Simulation summary

r2SCAN+rVV10 run on one HCl molecule on free-standing monolayer h-BN with a triangular 16-atom hole (ten B and six N) whose 12 rim atoms are replaced by O, the relaxed defect's two sides differ, and one is called the upper finished: zero-point correction to the energy relative to the free gas (at the transition state for passing through) = 0.042 eV
r2SCAN+rVV10 run on isolated Ne atom on unsupported monolayer WSe2 (1H phase) with one upper-surface Se vacancy (remark: bonds of the sheet break open; new bonds form within the sheet) finished: zero-point correction to the energy relative to the free gas (at the transition state for passing through) = 0.039 eV